DFT results

When TiCr5Ga2 (P-4m2) (uniaxial strain ε = +3% along [100]) is calculated with MS-PBEl, the density of states N(E) averaged over approximately E_F ± 0.2 eV is 0.677 states/eV per atom.
When Mg6GeO8 (Fm-3m) (+1.6% biaxial strain parallel to (001)) is calculated with HSE06, the theoretical energy band gap is 6.05 eV.
When B19 TiPt (uniaxial strain ε = +3% along [010]) is calculated with SG4, the density of states N(E) averaged over approximately E_F ± 0.2 eV is 1.134 states/eV per atom, the mean carrier speed at the Fermi energy is 2.857 10⁵ m/s, the strain energy E_s is 13.32 meV per atom and the longitudinal stress in uniaxial tension (+) or compression (−) is 8.765 GPa.
We ran optB88-vdW on In3AlN3Sb (Pm) (with the lattice vectors of Ga3AlN3Sb) and found that its density of states N(E) averaged over approximately E_F ± 0.2 eV is 0.224 states/eV per atom.